Formula & Space group & Case & Functional & Remark & E(ε) − E(0) [meV per atom] & Mean in-plane stress σ$_{∥}$ (positive = tensile) [GPa] \\
\hline
MgZn4S5 & R3m & +1.5% biaxial strain in the (0001) plane, other dimensions held & MACE-MPA-0 (machine-learned potential) & - & 4.472 & 2.210 \\
Ta4NiAl11 & C222 & -1% biaxial strain in the (001) plane & EAM (force field) & doubtful: it relaxed to a cell whose proportions differ from the given one's by over 8% & 1.841 & -1.703 \\